Calculated properties

Calculations on substitutional cobalt on the titanium site (Co_Ti) in anatase (TiO₂) (charge +1, spin 1, about Cs symmetry, nucleus: Ti with 6 O at 1.93 to 1.97 Å, 3.72 Å from the atom with the most spin) with r²SCAN on HSE06 geometries (remark: not checked against measurements; a lower, rearranged state exists) yield a quadrupole coupling constant eQV_zz/h for titanium-47 of 10.8 MHz.

Calculations on a C atom (in C5HF6O2; bonded to 3 F and C; one of 2 alike) of reacted hexafluoroacetylacetone (enol) (split into C5HF6O2 (on Ga) and H (on O)) on am-InGaZnO₄ with a surface OH concentration of 6.9 per nm² (areal coverage of 0.86 per square nanometer) with HSE06 ΔSCF on r²SCAN+rVV10 geometries (remark: not checked against measurements; one small patch, and a learned potential made the glass; the surface is metastable, as it has a lower form; other products may be lower; less sure, as electrons probably drifted into a level that the hole pulls down) yield a core-level C 1s binding-energy shift relative to C bonded to 3 F and C in gaseous Hhfac, a mean over 2 such atoms of -1.31 eV.

With HISS, we obtain for a silicon vacancy close to the Si(001)/Si₃N₄ interface (d_int = 3.8 Å (in Si, from interface #1)) (remark: one site in one model; the defect moves or rebonds away from this site; includes a wider rearrangement of the stack; the carrier is trapped on other atoms nearby; its rebonding leaves an atom further out short of a bond; the same calculation in HSE06 missed its lab check) an ε(0/-1) − E_VBM, Si of 1.03 eV.

Calculations on the gallium–tantalum complex (Ga_Zr–Ta_Zr) in monoclinic ZrO₂ (P2₁/c, monoclinic) (charge -1, spin 1/2, about C1 symmetry, nucleus: Zr with 7 O at 2.06 to 2.33 Å, 3.27 Å from the atom with the most spin) with PBEsol on HSE06 geometries (remark: not checked against measurements) yield a quadrupolar coupling constant of ⁹¹Zr of 17.8 MHz.

Calculations on SiH3SiHSiH3 adsorbed on Si-terminated IrSi(011) (axes b < a < c) precovered with 2.5 CH2CHCH2 per nm² (lateral cell area: 1.57 nm²) with RPBE//rev-vdW-DF2 (remark: the same calculation in rev-vdW-DF2 missed its lab check on clean surfaces; the layer rearranges into a higher form than its reference, and a lower one may exist; an adsorbate has partly split) yield an E_form using SiH₄ gas and H₂ gas as references of 0.24 eV.

With RPBE, we obtain for Ir at the Σ3 (111)[1-10] symmetric tilt grain boundary in bcc Mo (one solute atom per 0.69 nm²) (remark: the same calculation in r2SCAN missed its lab check) a solute segregation energy to the lowest-energy site from a substitutional site in bulk Mo (negative if bound) of -1.35 eV.

With rev-vdW-DF2, we obtain for the reaction AlH2(Cp)* → AlH2* + (Cp)* on Al-terminated NiAl(100) (remark: this method puts whole depositions too far uphill; an adsorbate's ring lies on the surface, and has nearly left its metal) a reaction energy for separately adsorbed reactants and products of -0.41 eV.

Calculations on a Ga atom (bonded to 4 O; 3.21 Å from the defect) at an O vacancy holding two H (charge +2; as one H on metal and a hydroxyl; the missing O was bonded to 1 In, 1 Ga and 1 Zn; nearest metals Ga at 1.7 Å, In at 2.3 Å, Zn at 2.4 Å, In at 3.3 Å and Zn at 3.4 Å) in amorphous In-Ga-Zn-O (In:Ga:Zn = 2:1:2) with LAK on r²SCAN geometries (remark: such values missed their lab check; a learned potential made the glass) yield a ⁷¹Ga quadrupole coupling C_Q (eQV_zz/h) of -14.1 MHz.

Calculations on a gain peak (mostly the symmetric C-H stretch of CH3 bonded to C) in the infrared difference spectrum (after less before, reacting groups only, field normal to the surface, 20 cm-1 line width) of the step Ru(dmbd)(CO)3 → Ru(dmbd)(CO)2* + CO* (dmbd = 2,3-dimethylbutadiene) on clean W(110) (A_cell = 1.1 nm²) with r²SCAN+rVV10 (remark: such values missed their lab check in r2SCAN+rVV10; the product may have lower forms) yield a vibrational frequency in the harmonic approximation of 3003 1/cm.

Calculations on the gas-phase ion-pair formation e⁻ + Co(acac)(CO) → Co(acac)⁻ + CO⁺ + e⁻ (acac: acetylacetonato) with r²SCAN-D4//ωB97X-D3(BJ) (remark: not checked against measurements) yield a reaction threshold energy from thermochemistry at 0 K of 15.58 eV.

Calculations on a Hf atom (bonded to 6 O at 1.96 to 2.26 Å; 3.0 Å from the defect's centre; 3.0 Å into the amorphous HfO2 from the interface) at an O vacancy with added 2 H (charge +4; 1.8 Å into the amorphous HfO2 from the interface) in a stack of amorphous HfO2 on amorphous InGaZn4O7 with r²SCAN ΔSCF on HSE06 geometries (remark: atoms' shifts narrowly missed their lab check; one small model of the interface; includes a wider rearrangement of the stack; the passivant doesn't stay bonded at the defect; the frozen core made Hf's shifts 21% too large in test molecules) yield an E_B(Hf 4f, with defect) − E_B(Hf 4f, same atom without defect) of 0.92 eV.

With RPBE on rescaled r²SCAN geometries, we obtain for a free-standing 0.49 nm thick (111) film of ScAl (Pm-3m) (5 atomic layers, both faces Al-terminated, 300 K, current along [10-1]) (remark: not checked against measurements; partly reconstructed from the ideal cut; functionals differ widely on its moments) a G_ball/W (ΔE_F = -0.2 eV) of 1.83 G₀/nm, a G_ball/W (ΔE_F = -0.1 eV) of 3.10 G₀/nm, a G_ball/W (ΔE_F = +0.1 eV) of 3.78 G₀/nm and a G_ball/W (ΔE_F = +0.2 eV) of 2.19 G₀/nm.

With PBEsol on r²SCAN geometries, we obtain for one impact of a neutral 25 eV Ar atom on clean Cu(100) (normal incidence, impact parameters 0.95 Å and 1.75 Å to two topmost Cu atoms, T = 0 K, at maximum force on the projectile) (remark: not checked against measurements; one trajectory, not a mean) a potential energy referenced to the undisturbed surface and a distant projectile of 11.31 eV.

Calculations on initially bare Si(111), with adatoms and rest atoms (2×2), after adsorbing 2.6 Cl per nm² (1.53 nm² cell) with rev-vdW-DF2//r²SCAN+rVV10 (remark: a rebuilt layer, which a real surface needn't reach; r2SCAN+rVV10 missed its lab check on level shifts) yield a surface-modification-induced change in vacuum level relative to the electrostatic potential at the slab center of 0.34 eV.

With r²SCAN on HSE06 geometries, we obtain for a chromium interstitial (Crᵢ) in diamond-cubic Ge (Fd3̄m, cubic) (at the measured lattice, charge +1, spin 5/2, about Td symmetry, nucleus: Ge with 4 Ge at 2.45 to 2.51 Å and 1 Cr at 2.86 Å, 2.86 Å from the atom with the most spin, mean of 6 alike) an integrated spin magnetization in the atom's Voronoi volume of 0.046 electrons.

With HSE06 hybrid DFT, we obtain for vanadium (V, which isn't a vacancy) on Ti's site in tetragonal SrTiO3 (I4/mcm) (charge 0, spin 1/2, about C1 symmetry, nucleus: V with 6 O at 1.75 to 2.02 Å, part of the defect and with the most spin) (remark: transition-metal guests' couplings missed their lab check; some of the distortion may be the host's own; the orbital term is left out, and may be large) a principal ⁵¹V hyperfine coupling constant of smallest magnitude of -16.9 MHz, an intermediate-magnitude principal value of the ⁵¹V hyperfine tensor of -19.3 MHz, a largest-magnitude principal value of the ⁵¹V hyperfine tensor of -342 MHz and a core part of the ⁵¹V Fermi-contact hyperfine constant A_FC of -240 MHz.

With CCSD(T)//ωB97X-D3(BJ), we obtain for gaseous MoFCl5 (name: pentachlorofluoromolybdenum) (remark: not checked against measurements; a large triples correction) a vertical electron affinity of 4.54 eV.

Calculations on a free-standing [110] nanowire (d = 1.07 nm) of ZrN (Fm3̄m, cubic) (24 atoms per unit cell, composition Zr₁₂N₁₂, T = 300 K, transport along the wire axis) with r2SCAN meta-GGA (remark: not checked against measurements; magnetic here, unlike the bulk, perhaps spuriously) yield a G_ball (ΔE_F = -0.2 eV) of 4.03 G₀, a G_ball (ΔE_F = -0.1 eV) of 4.84 G₀, a G_ball (ΔE_F = +0.1 eV) of 5.11 G₀ and a G_ball (ΔE_F = +0.2 eV) of 4.82 G₀.

With PBEsol on HSE06 geometries, we obtain for the gallium–hydrogen complex (Ga_Sn–Hᵢ) in rutile SnO₂ (P4₂/mnm, tetragonal) (charge +1, spin 1/2, about C1 symmetry, nucleus: Sn with 6 O at 2.06 to 2.07 Å, 4.77 Å from the atom with the most spin) an integrated spin magnetization in the atom's Voronoi volume of -0.001 electrons.

Calculations on He migration by the interstitial mechanism in AuAl2 (Fm-3m) (on the way He takes a site of Al and pushes that atom out, under 1 bar of He, as if the solution stayed dilute and no compound formed) with PBEsol + harmonic transition-state theory on rescaled r²SCAN geometries and vibrations (remark: not checked against measurements) yield a log10 permeability in atoms/(m·s) at 100 °C of -28.2, a log10 permeability in atoms/(m·s) at 400 °C of -8.1 and a log10 permeability in atoms/(m·s) at 800 °C of 1.2.

Calculations on a single Rh atom adsorbed at an A-type, square-microfaceted step of Au(111) with r²SCAN+rVV10 (remark: this method missed its lab check on metal adatoms; the adatom is metastable, as it's lower once it enters or rearranges the surface) yield an adsorption energy at the base of the step, with respect to an isolated atom (negative means binding) of -4.179 eV.

With r2SCAN meta-GGA, we obtain for an O atom (neighbours In at 2.13 Å (which has 4 O), In at 2.14 Å (5 O), In at 2.19 Å (6 O), In at 2.23 Å (6 O); 3.53 Å from the defect) at an O vacancy holding one H (charge 0; as H on metal; the missing O was bonded to 2 In and 1 Zn; nearest metals In at 2.1 Å, In at 2.2 Å, Zn at 2.8 Å, In at 3.5 Å and Zn at 3.7 Å) in non-crystalline In-Zn oxide of metal composition In:Zn = 2:1 (remark: a learned potential made the glass; it may ionize in a larger cell; this form is never the stable one in HSE06) a s-projected atomic spin population (PAW sphere) of 0.006 electrons and a p-orbital spin population in the atom's PAW sphere of 0.053 electrons.

With r2SCAN meta-GGA, we obtain for a Zn atom (bonded to 3 O and 1 H; to 4 O without the defect; 1.84 Å from the defect) at an O vacancy holding one H (charge +1; as H on metal; the missing O was bonded to 2 Ga and 1 Zn; nearest metals Zn at 1.9 Å, Ga at 2.0 Å, Ga at 2.5 Å, Ga at 3.1 Å and Ga at 3.2 Å) in amorphous Ga-Zn oxide (Ga:Zn = 2:1) (remark: such values missed their lab check; a learned potential made the glass) a ⁶⁷Zn quadrupolar coupling constant C_Q of 29.5 MHz and an asymmetry η_Q of the quadrupole coupling tensor of 0.84.

With optB86b-vdW on r²SCAN geometries, we obtain for vacancy-assisted gold migration in IrAl (Pm3̄m, cubic) (substituting for Al, as a complex with a vacant Al site) (remark: not checked against measurements; activation energies built on it missed their lab check) a migration barrier in all three dimensions of 2.27 eV and a peak energy of the highest impurity–vacancy exchange step, measured from the most strongly bound impurity–vacancy pair of 2.27 eV.

With PBE0-D3(BJ)//ωB97X-D3(BJ), we obtain for the reaction of Ti(NH₂)Br₃ with NH₃ to form Ti(NH₂)₂Br₂ and HBr in the gas phase (remark: the same calculation in ωB97M-V missed its lab check on activation energies; the saddle lies below the separated products) an activation enthalpy at 298 K relative to the separated reactants on the singlet surface of 41.5 kJ/mol.

Calculations on one Se atom on free-standing monolayer h-BN with a 21.8° tilt boundary of pentagons and heptagons, with N-N bonds (the relaxed defect's two sides differ, and one is called the upper) with HSE06-D3(BJ) on r²SCAN+rVV10 geometries (remark: barely checked against measurements) yield an E_b (most stable site, vs. free atom, positive when bound) of 1.24 eV and an energy relative to an adatom on the pristine sheet, at its deepest site of -0.76 eV.

Calculations on substitutional potassium on the molybdenum site (K_Mo) in rhombohedral MoS₂ (under the most favourable growth conditions for the dopant, Δμ_K = -2.29 eV and Δμ_Mo = -2.79 eV relative to the elemental phases) with r²SCAN+rVV10 with HSE06 band edges (remark: not checked against measurements) yield a formation energy at the VBM for charge state 0 of 7.21 eV, a formation energy at the VBM for charge state -1 of 7.37 eV, a formation energy at the VBM for charge state -2 of 8.20 eV and a formation energy with the Fermi level at midgap of 6.65 eV.

With r2SCAN meta-GGA, we obtain for Sb-site C at the 30° Al-core Shockley partial in AlSb (F4̄3m, cubic) (Burgers vector 1/6⟨112⟩, line along ⟨110⟩, glide plane (111), core structure: glide set, with its core atoms paired along the line, one defect per 17.5 Å of line) (remark: this method missed its lab check in Si; includes the potential of a charged line, which depends on the cell) a dislocation binding energy of the defect with charge -1, positive if attractive of 0.31 eV.

With r²SCAN on HSE06 geometries, we obtain for substitutional calcium on the gallium site (Ca_Ga) in beta-Ga₂O₃ (charge +1, spin 1, on the Ga site with 6 O at a mean 2.00 Å, about C1 symmetry, nucleus: O with 2 Ga at 1.91 to 2.06 Å and 1 Ca at 2.31 Å, with the most spin) (remark: in a test radical the isotropic part was over 25% off the all-electron value) a ¹⁷O isotropic hyperfine coupling constant of -46.1 MHz and an electron–nuclear dipolar coupling constant T for ¹⁷O (A∥ = A_iso + 2T) of -52.5 MHz.

With RPBE//r²SCAN+rVV10, we obtain for the reaction O-H* + BCl3 → O-BCl2* + HCl (first ligand exchange) on wurtzite-type ZnO(0001) with a hydroxyl coverage of 5.6 bridging OH per nm² (lateral cell size 1.08 nm²) (remark: not checked against measurements; other bonds change too; the polar slab has an unscreened field) a ΔE_rxn (separated reactants → separated products) of -0.90 eV, an energy change on going from infinitely separated reactants to surface-bound products, before any desorb of -0.82 eV and a desorption energy of the gaseous byproduct of -0.07 eV.

Calculations on substitutional vanadium on the lithium site in ferroelectric LiNbO₃ (R3c, rhombohedral) (using elemental reference phases for the atomic chemical potentials) with rev-vdW-DF2 with HSE06 band edges (remark: not checked against measurements) yield a formation energy with the Fermi level at midgap of -2.01 eV and a most stable charge state with the Fermi level at midgap of 4 e.

With r²SCAN ΔSCF on r²SCAN+rVV10 geometries, we obtain for a surface Hf atom (bonded to 6 O, and to N of the adsorbate; 1.5 Å below the adsorbate-free surface's top heavy atom; one of 2 alike) beside intact adsorbed Sn(NMe2)4 on HfO₂(1̄11) (monoclinic, hydroxylated, 2.3 terminal OH nm⁻² + 2.3 bridging OH nm⁻²) (areal coverage of 0.76 per square nanometer) (remark: its lab check passed, but had no case like this; its calibration, in a metal, may not carry over; at best metastable, as a reacted form is lower; less sure for a transition metal in a compound) a Hf 4f7/2 binding energy (referenced to the vacuum level of the adsorbate-free surface, calibrated to one measured line) of 21.30 eV.